DFT results

We ran r2SCAN+rVV10 on a top Hf atom (originally bonded to 5 F and 1 O) carrying 1 Cl (the surface has 1 F fewer) on amorphous HfO2 with 6.7 F per nm² (1.19 nm² cell) (remark: one patch of a glass that a learned potential made; the surface is metastable, as it has a lower form) and found that its Bader charge on Hf is 2.83 e, its outward relaxation of the Hf atom is 0.11 Å, its shortest Hf-surface bond distance, d<sub>min</sub> is 2.04 Å and its number of remaining Hf–surface bonds is 5.
We ran r2SCAN+rVV10 on a top Hf atom (originally bonded to 6 F) carrying 4 acac (the surface has 4 F fewer) on amorphous HfF4 (1.39 nm² cell) (remark: a state may be metastable; crowded by its periodic images; includes a rearrangement of the surface; one site of one small amorphous model) and found that its Bader charge on Hf is 2.80 e, its total ligand charge by Bader partitioning is -2.49 e, its outward relaxation of the Hf atom is 2.57 Å, its shortest Hf-surface bond distance, d<sub>min</sub> is 2.12 Å and its number of remaining Hf–surface bonds is 1.
We ran DFT-HSE06 on Hf_W with an adjacent S vacancy in freestanding single-layer 2H-WS<sub>2</sub> (remark: such sites, shapes and spins missed their lab check) and found that its Bader (QTAIM) charge of the Hf atom, q = -1 is 1.88 e, its net spin polarization N_↑ − N_↓ in the -2 charge state is 0.0 μ_B, its Hf–S bond length to the nearest neighbor (q = -2) is 2.49 Å and its Bader (QTAIM) charge of the Hf atom, q = -2 is 1.88 e.
We ran r2SCAN+rVV10 on a top Hf atom (originally bonded to already come out onto the surface, 6.3 Å from its site, and has 6 F) carrying 1 CO on fluorinated monoclinic HfO2(-111), with 18.3 F per nm² (in a rebuilt form of the surface, 1.31 nm² cell) (remark: a state may be metastable; the surface has many rebuilt forms, and lower ones may exist; the surface is metastable, as it has a lower form) and found that its Bader charge on Hf is 2.84 e, its total ligand charge by Bader partitioning is 0.08 e, its outward relaxation of the Hf atom is -0.65 Å, its shortest Hf-surface bond distance, d<sub>min</sub> is 2.06 Å and its number of remaining Hf–surface bonds is 4.